Computed values

r2SCAN on HSE06 geometries predicts that the Si vacancy (V_{Si}) in 4H-SiC (4H polytype, charge -1, spin 3/2, on the hexagonal site of Si, about C3v symmetry, nucleus: C with 4 Si at 1.88 to 1.90 Å, 2.96 Å from the atom with the most spin, mean of 3 alike) (remark: in a test radical the isotropic part was over 25% off the all-electron value) has an A_iso(¹³C) of 5.08 MHz and a dipolar part of the ¹³C hyperfine interaction, (A∥ − A_iso)/2 of 1.11 MHz.